Calculations on the B$_\text{N}$–Mg$_\text{B}$ center in h-BN (at the measured lattice, charge 0, spin 1/2, about C1 symmetry, nucleus: B with 2 B at 1.60 to 1.61 Å, part of the defect and with the most spin) with DD-PBE0 on HSE06 geometries yield an a$_{iso}$(¹¹B) of 151 MHz, a b(¹¹B) (A∥ = a + 2b) of 32.2 MHz, a C$_{Q}$(¹¹B) of -5.84 MHz and a Voronoi atomic spin population ρ of 0.546 electrons.